Simulation summary

According to DFT-HSE06, the (110) orthorhombic CaMgAuIn surface (space group Cmc2_1, #36) (8.2-Å-thick slab) (remark: doubtful: it includes the strain energy of another functional's geometry) has a specific surface energy of 0.99 J m⁻².

At the r²SCAN+SOC level, the (001) surface of Sc3Se2S (space group Immm) (17.1 Å film) shows a D(E) averaged from about 0.2 eV below to about 0.2 eV above EF of 0.493 states/eV per atom.

According to DFT-r2SCAN, substitutional Ge on the Sb site (Ge_Sb) in monoclinic CsKAgSb (space group P2_1/m, #11) (1 of 8 replaced) has a total magnetic moment per cell of 1 Bohr magnetons and a largest on-site spin moment of 0.259 Bohr magnetons.

According to DFT-HSE06, the (11-20) rhombohedral ordered Hf0.5Ti0.5VN2 surface (space group R3m, #160) (4.5-Å-thick slab) (remark: doubtful: it includes the strain energy of another functional's geometry) has a specific surface energy of 2.42 J m⁻².

At the HSEsol level, the (110) tetragonal Y2ZrAs3 surface (space group I4/mmm, #139) (8.4-Å-thick slab) shows a work function Φ of 3.53 eV.

At the mBEEF level, trigonal RbIrPoO6 (space group P312, #149) (remark: doubtful) shows a hole conductivity effective mass (directional harmonic mean) of 0.799 m₀.

According to PET-MAD-S 1.6+D3(BJ) (machine-learned potential), substitutional I on the At site (I_At) (site 3 of 3) in monoclinic TaAt4 (space group C2/m, #12) (1 of 24 replaced) has a ΔE_sub of -0.31 eV.

According to DFT-r2SCAN, tetragonal TiVGe (space group P4/nmm, #129) has a lattice parameter along the a axis of 3.572 angstrom, a lattice constant c of 7.034 angstrom, a calculated density of 6.343 g/cm^3, a mean NN distance of 2.573 angstrom and a minimum nearest-neighbour distance of 2.526 angstrom.